{"formula": "hydroxylated anatase TiO₂(001), OH_t density = 4.7 nm⁻² (t = terminal)", "case": "reaction O-H* + Ti(C5Me5)(OMe)3 → O-Ti(OMe)3* + C5Me5H (first ligand exchange), surface cell area 1.28 nm²", "xc": "r2SCAN+rVV10", "Ti-O bond length of the newly formed bond in the product [Å]": 1.87}
{"formula": "bare Cu(110)", "case": "ordered monolayer of the phosphonic acid C4H11O3P (R-PO(OH)2 → RPO3H* + ½ H2, R = butyl), 3.72 molecules per nm², 1 per cell", "xc": "optB88-vdW on rev-vdW-DF2 geometries", "remark": "not checked against measurements; a thicker slab binds a little more weakly", "ΔE_rxn per molecule (vs uncoated surface + gas, negative if favourable) [eV]": -2.44}
{"formula": "S-decorated O vacancy near the interface of amorphous La₂O₃ on amorphous SiO₂", "case": "at a depth of 1.8 Å in amorphous La₂O₃ from interface 1", "xc": "HSE06 hybrid DFT", "remark": "one site in one model; the defect moves or rebonds away from this site; its depth differs with its charge", "total spin moment in charge state +1 [μB]": 1, "distance from the S atom to its nearest bonded neighbor, La, in the +1 charge state [Å]": 3.164, "IAO partial charge on S (charge state +1) [e]": -0.43, "maximum Hirshfeld spin moment on a single atom (S), charge state +1 [μB]": 0.44}
{"formula": "tetragonal SrTiO₃", "sg": "No. 140", "case": "silver-for-titanium substitution (AgTi), μ_tot(q = 0) = 1 μB, μ_tot(q = -1) = 2 μB", "xc": "HISS", "remark": "one charge is never the lowest (negative U); depends on the cell's size; may include a distortion of the host itself", "configuration coordinate displacement ΔQ for the 0/-1 transition [amu^½ Å]": 1.95, "largest single-atom relaxation between charge states 0 and -1 [Å]": 0.14}
{"formula": "Zr atom dissolved interstitially in amorphous Ti₄₂Si₈N₅₀", "case": "geometry-optimized from the largest cavities, site average", "xc": "r2SCAN meta-GGA", "remark": "a learned potential made the glass", "Bader partial charge of zirconium at the transition state of the lowest-activation-energy hop [e]": 1.99, "VB(Zr) at the TS of the lowest-Ea hop [Å³]": 12.8, "m_Zr at the transition state (TS) of the lowest-barrier hop [μB]": 0, "shortest interatomic distance to Zr at the saddle point of the minimum-barrier jump [Å]": 2.06}
{"formula": "amorphous InGaZnO₄ with 6.9 OH/nm²", "case": "band of the antisymmetric Al-C stretch of CH3 bonded to Al (mixed with the skeletal bend at Al bonded to two C and two O; one mode per cell) at the reacting site before the step O-H* + O-AlMe2* → (O)2AlMe* + CH4 (earlier: AlMe3 monomer binds at O-H and loses Me as CH4), 1.2 nm² supercell", "xc": "DFT (PBEsol)", "remark": "not checked against measurements; one small patch, and a learned potential made the glass; rough, from few k-points", "absolute IR intensity A per cell (E ∥ surface, both directions summed) [km/mol]": 180}
{"formula": "amorphous In-Ga-Zn-O (In:Ga:Zn = 4:1:1)", "case": "O atom (bonded to 3 In and 1 Ga; to 2 In and 1 Ga without the defect; 3.03 Å from the defect) at interstitial H (charge -1; as a hydroxyl; nearest metals In at 2.5 Å, In at 2.7 Å, In at 2.8 Å, In at 3.2 Å and In at 3.3 Å)", "xc": "LAK on r2SCAN geometries", "remark": "such values missed their lab check; a learned potential made the glass; metals trap two of the electrons, and in HSE06 such forms are almost never as stable as charge +1; includes a lasting rearrangement of the glass", "¹⁷O quadrupolar coupling constant C_Q [MHz]": -1.46}
{"formula": "cleavage of Al(CH₃)₂Cl* into Al(CH₃)₂* + Cl* on an Al₃Ti(110) slab terminated by Al and pre-covered by 8.6 CH₃ per nm²", "case": "1.4 nm² surface supercell", "xc": "RPBE//rev-vdW-DF2", "remark": "the layer has a lower arrangement that the search missed; the saddle has no imaginary mode on a rigid slab; the surface itself rearranges; the layer rearranges into a lower form than its reference; the layer is metastable; a reactant or product has no intact minimum; the clean surface's value is doubtful", "ΔEa,app (covered − clean), with gas-phase reference states [eV]": 5.12}
{"formula": "cation-deficient wurtzite AlN with 2.08% of cation sites vacant to compensate O on 6.25% of anion sites", "case": "(0001) film at -3% biaxial strain, Al47N45O3 cell, lowest unconstrained path found for polarization reversal in 48 formula units", "xc": "HSE06 on r2SCAN+rVV10 geometries", "theoretical bandgap (at the transition state) [eV]": 4.81}
{"formula": "gaseous Mo(SiHF2)Cp(CO)3", "xc": "ωB97X-D3(BJ)", "permanent dipole moment [D]": 4.53}
{"formula": "Mg-doped monoclinic Hf₀.₇₅Zr₀.₂₅O₂ (P21/c) with Mg on 3.12% of cation sites and charge-compensating vacancies on 1.56% of O sites", "case": "fully relaxed Hf₂₃Zr₈MgO₆₃ supercell, one special quasi-random structure", "xc": "DFT-LDA", "remark": "not checked against measurements", "average high-frequency dielectric constant ε∞": 4.98}
{"formula": "gaseous AlH(OH)", "case": "name: hydrido(hydroxo)aluminium", "xc": "G0W0@ωB97X-D3(BJ)//ωB97X-D3(BJ)", "remark": "not checked against measurements", "binding energy of occupied level 1 counted down from the HOMO, degenerate levels counted once [eV]": 8.2, "binding energy of occupied level 2 counted down from the HOMO, degenerate levels counted once [eV]": 12.1, "binding energy of occupied level 3 counted down from the HOMO, degenerate levels counted once [eV]": 12.3, "binding energy of occupied level 4 counted down from the HOMO, degenerate levels counted once [eV]": 12.8, "binding energy of occupied level 5 counted down from the HOMO, degenerate levels counted once [eV]": 12.9, "binding energy of occupied level 6 counted down from the HOMO, degenerate levels counted once [eV]": 13.5}